DFT results

r2SCAN+rVV10 gives ZnTeI (C2/m) a hole DOS mass mdh of 0.91 m₀, an effective density of states for holes at T = 300 K of 2.2e+19 per cm³ and a splitting of the top two valence bands of 0.63 eV.